PBEsol predicts that the Ta$_4$Ga$_2$C (100) surface (Pbam) (10.8 Å slab) has a work function φ of 4.29 eV.